Experiment gives Ni (Fm-3m) an ordered moment of 0.6 μB (fcc, for Ni, 0 K, neutron diffraction).
Task: estimate the DFT-PBEsol result for Ni (Fm-3m).
Answer: DOS(EF) 1.674 states/eV per atom, Fermi velocity averaged over the Fermi surface 2.902 10⁵ m/s, near-EF spin polarization -80.49 % and largest atomic spin magnetic moment 0.628 μB

Experiment gives AlSb (cubic, F-43m) a density of 4.26 g/cm³ (298 K).
Task: estimate the DFT (LDA) result for wurtzite AlSb.
Answer: density 4.291 g cm⁻³, mean nearest-neighbour distance 2.651 Å, unit-cell parameter a 4.321 Å, unit-cell edge length c 7.119 Å and ⟨d⟩ from the Sb site to its 4 NNs 2.654 Å

Q: What does DFT-r2SCAN give for monoclinic Sn2CuPdAg4 (Pm, #6) (remark: doubtful: it includes the strain energy of another functional's geometry)?
A: The enthalpy of formation is 0.0 eV per atom.

Task: estimate the revPBE result for cubic FeHfSr2O6 (Fm-3m, #225) (ferromagnetic).
Answer: net spin moment 0.2 Bohr magnetons per atom

Task: estimate the GFN1-xTB (tight binding) result for cubic ordered In0.75Ga0.25N (P-43m, #215) (under biaxial strain of +1.5% in the (001) plane).
Answer: strain energy 2.407 meV atom⁻¹ and half-trace of the in-plane stress tensor (compression negative) 1.594 GPa

Task: estimate the DFT-PBEsol result for tetragonal AlRuLa2O6 (P4/mmm, #123) (at p = 6 GPa).
Answer: electronic density of states near the Fermi level (within about 0.2 eV) 0.341 states/eV per atom

Task: estimate the GFN1-xTB (tight binding) result for tetragonal NbTi3N4 (I4/mmm, #139) (under biaxial strain of +1% in the (110) plane).
Answer: strain energy 2.294 meV atom⁻¹ and half-trace of the in-plane stress tensor (compression negative) 4.023 GPa

Q: What does DFT-PBEsol give for rhombohedral CrTiN2 (R-3m, #166) (at p = 1.5 GPa)?
A: The net spin moment is 0.5 Bohr magnetons per atom.